Simulation summary

rhombohedral ordered AlP0.5As0.5 (R3m, #160) by PBEsol => ε(0) 11.0
cubic perovskite CdCl3Cs by PBEsol => ε(0) 11.9
Zn2SSe (P3m1), +1.5% biaxial strain in the (0001) plane by PBEsol => ε(0) 10.0
monoclinic ordered Sc0.5Al0.5BN2 (Pm, #6), on the lattice of GaAlB2N4 by PBE => ε(0) 14.8
tetragonal ordered Hf0.5Zr0.5O2 (P-4m2, #115), at 3 GPa by PBE => ε(0) 76.5 [measured: Hf0.5Zr0.5O2 (alloy): static permittivity = 61 (10 nm film, 1 kHz, zero bias, oxygen-deficient (0.1 s ozone dose), mixed orthorhombic/tetragonal, small-signal capacitance)]
monoclinic O7Sc2Ti2 (C2/m, #12), +1.5% uniaxial strain along [100] by PBEsol => ε(0) 16.0
rhombohedral HLiO (R3m, #160), -1.5% uniaxial strain along [0001] by r²SCAN => ε(0) 7.3
cubic AlH4Li (P-43m, #215), -0.75% biaxial strain in the (110) plane by PBEsol => ε(0) 12.6